r2SCAN+rVV10 gives Cu3ZrSe3 (P-1) a net magnetization of 0.00 μB/atom.
r2SCAN, with a core hole gives Cd2SeTe (R3m) (element: Cd) a site-averaged cadmium 3d5/2 XPS binding energy calculated with a core hole of 404.69 eV and a maximum Cd 3d5/2 BE difference between sites of 0.24 eV.
r²SCAN gives the (130) CoMgSi2 surface (Cmcm) (non-spin-polarized) a specific surface energy of 1.39 J/m2.
r²SCAN gives the (111) CuInTe2 surface (I-42d) (remark: may be polar) a specific surface energy of 0.43 J/m2.
the study of adsorption in HSE06 (starting from r2SCAN's structures) gives the (110) surface of In2SiTe (I-42d) an E_ads of CO (HSE06) of -0.50 eV.
r²SCAN predicts that the (102) Bi2BrO4Y surface (P4/mmm) (remark: on (102), nearest to Bi and O) has a kinetic barrier to dissociative adsorption of H2 gas with the r2SCAN meta-GGA of 0.57 eV and a transition-state energy E_TS for dissociative adsorption of H2 (r²SCAN) of 0.57 eV.
r²SCAN gives Fe7Re2 (C2/m) an atomic volume of 12.2 Å3/atom.
r²SCAN predicts that Hf3Ni7Si4 (C2/m) has a net magnetization of 0.00 μB/atom.
DD-RSH-CAM, as a correction to r2SCAN+rVV10 predicts that the (110) surface of HgBeS2 (I-42d) has an E_vac − E_VBM (DD-RSH-CAM) of 6.64 eV and a DD-RSH-CAM electron affinity of 3.65 eV.
HSE gives AlBe2NO2 (Cmc21) a calculated E_gap of 7.00 eV.
HSE gives CuRb2Se4Ta (Fddd) a calculated min. direct gap of 3.07 eV and a calculated band gap in the presence of spin-orbit coupling of 2.86 eV.
r²SCAN gives Ba3Mo2O7 (I4/mmm) a bulk elastic modulus of 133 GPa.
a fit to the RPA's screening (on r2SCAN's bands) predicts that AlHg2LiSe4 (I-4) has a screening parameter μ of 1.17 Å⁻¹.
r2SCAN, against HSE06's band edges predicts that interstitial H in Li2ZnCl4 (Fd-3m) has a defect donor level below the conduction band edge of 2.31 eV, a trap depth of the deepest defect level, relative to the nearest band edge of 2.31 eV, an acceptor CTL w.r.t. VBM of 3.50 eV and an E_f(H_i⁺, E_F = E_VBM) of -1.11 eV.
RPBE gives the (010) Fe6Ga6Mn surface (Immm) an adsorption energy of intact H2O (RPBE) of -0.15 eV.
r²SCAN predicts that the (10-11) surface of YNi6Ge4 (R-3m) has a specific surface energy of 1.20 J/m2.